PBE0-D3(BJ) run on gas-phase reaction Sc(iBu)3 → Sc(iBu)2 + iBu (remark: not checked against measurements) finished: bond dissociation enthalpy at 298 K = 283.9 kJ/mol, reaction entropy at 298 K and 1 bar = 201 J/(mol K)
ωB97M-V//PBE0-D3(BJ) run on gas-phase reaction Zr(tBu)(OMe)3 → Zr(OMe)3 + tBu (remark: not checked against measurements) finished: bond dissociation enthalpy at 298 K = 251.4 kJ/mol, Gibbs energy of reaction at 298 K and 1 bar = 191 kJ/mol, Gibbs energy of reaction at 500 K and 1 bar = 147 kJ/mol, Gibbs energy of reaction at 700 K and 1 bar = 104 kJ/mol